amorphous Al2O3 surface with an OH density of 7.2 nm⁻², reaction OH* + triazole → C2H2N3* + H2O (triazole = 1,2,4-triazole), 1.11 nm² cell by ωB97M-V//r2SCAN+rVV10 (remark: r2SCAN+rVV10 missed its lab check on barriers; a lower path may exist; one patch of a glass that a learned potential made; other bonds change too; the slab has a lower form) => E_TS relative to the separated reactants -0.57 eV
bare Ru(0001), reaction Hf(NMe2)4 → C8H23HfN4* + H* (by C-H scission; Hf(NMe2)4 = tetrakis(dimethylamido)hafnium) at a full inhibitor layer of 2,2,6,6-tetramethyl-3,5-heptanedione (enol) (bound by Hthd → C11H19O2* + ½ H2; 1.9 per nm²), 1.57 nm² cell by r2SCAN+rVV10 (remark: not checked against measurements) => E_TS relative to the separated reactants 0.69 eV, surface reaction barrier starting from the adsorbed state 1.38 eV, inhibitor-induced shift in transition-state energy (inhibited minus uninhibited surface, each at its best site) 4.27 eV
amorphous SiO2 surface with an OH density of 4.1 nm⁻², reaction Ru(C6H6)(chd) → Ru(C6H6)* + chd (Ru(C6H6)(chd) = (benzene)(1,3-cyclohexadiene)ruthenium) at a full inhibitor layer of acetic acid (bound by AcOH + OH* → C2H3O2* + H2O; 3.4 per nm²), less one molecule per cell,, 1.45 nm² cell by r2SCAN+rVV10 (remark: not checked against measurements; from a constrained structure, not a true saddle; one patch of a glass that a learned potential made; the constraint may raise the top; the slab has a lower form; the true top may be higher) => E_TS relative to the separated reactants 2.42 eV, surface reaction barrier starting from the adsorbed state 3.17 eV, inhibitor-induced shift in transition-state energy (inhibited minus uninhibited surface, each at its best site) 1.82 eV
a-SiO_x with x = 1.75 (simulation cell: Si40O70), reaction Si-Si + HF → Si-F + H-Si of one molecule with one Si-Si bond, at one 2.35 Å bond picked for a low product, with the attacked Si bonded to 3 O and 1 Si, and the leaving Si to 3 O and 1 Si at angles of 106°, 111° and 113° to the bond by PBE0-D3(BJ) on r2SCAN+rVV10 geometries (remark: barely checked against measurements; the glass is a bond-switching model; other bonds change too; probably about 0.2 eV too low, to judge by coupled cluster on molecules) => energy of the transition state with respect to the separated reactants (free molecule and glass) 1.41 eV, ΔE‡ relative to the molecule's lowest minimum beside the bond 1.81 eV
amorphous HfO2 surface with an OH density of 6.7 nm⁻², reaction [I]* + HfCp(NMe2)3 → NMe2* + [I]Hf(C5H5)(NMe2)2 (HfCp(NMe2)3 = (cyclopentadienyl)tris(dimethylamido)hafnium) at a full inhibitor layer of iodoethane (bound by EtI → C2H5* + I*; 1.7 per nm²), 1.19 nm² cell by rev-vdW-DF2//r2SCAN+rVV10 (remark: not checked against measurements; from a constrained structure, not a true saddle; one patch of a glass that a learned potential made) => E_TS relative to the separated reactants 0.35 eV, surface reaction barrier starting from the adsorbed state 1.28 eV
a-WO3 with 4.1 OH/nm² (W native oxide model), reaction O-H* + Ru(cymene)(chd) → O-Ru(chd)(cymene·H)* (Ru(cymene)(chd) = (1,3-cyclohexadiene)(p-cymene)ruthenium), 1.46 nm² cell by rev-vdW-DF2//r2SCAN+rVV10 (remark: r2SCAN+rVV10 missed its lab check on barriers; a lower path may exist; one patch of a glass that a learned potential made) => E_TS relative to the separated reactants 0.84 eV
bare W(110), reaction MoOCl4 → MoOCl3* + Cl* at a full inhibitor layer of (dimethylamino)trimethylsilane (bound by SiMe3(NMe2) → SiC5H14N* + ½ H2; 2.0 per nm²), less one molecule per cell,, 1.48 nm² cell by optB88-vdW//r2SCAN+rVV10 (remark: not checked against measurements; its electronic state is in doubt) => E_TS relative to the separated reactants -6.15 eV
TiN (100), bare, reaction [C4H11O3Si]* + Ru(tmm)(CO)3 → [C4H11O3Si]Ru(tmm)(CO)2* + CO (Ru(tmm)(CO)3 = tricarbonyl(trimethylenemethane)ruthenium) at a full inhibitor layer of butyltrihydroxysilane (bound by Si(nBu)(OH)3 → SiC4H11O3* + ½ H2; 5.6 per nm²), 1.78 nm² cell by r2SCAN+rVV10 (remark: not checked against measurements; from a constrained structure, not a true saddle) => E_TS relative to the separated reactants 7.75 eV